According to r2SCAN+U, a (010) slab of NiFe2O4 (Ima2, no. 46) has a surface energy of 1.22 J/m².